Calculated properties

* Y4Sb3Te [Pmmm]: r²SCAN+rVV10 electronic density of states N(EF) with SO coupling 0.25 per eV per atom
* Na₂NpHfS₄ [P2/m]: r2SCAN electronic density of states N(EF) with SO coupling 0.34 per eV per atom